Simulation summary

[PBEsol+D3] LaSe2 in Pma2, antimony substituting for selenium (site 4 of 4), 1 in every 16 substituted (remark: doubtful): net spin moment of the cell = 0.000 μB, largest spin moment on one atom = 0.000 μB
[DFT-PBEsol] YVO4 in I41/amd, Pd substituting for Y, 1 in 8: net spin moment of the cell = 1 μB, largest spin moment on one atom = 0.514 μB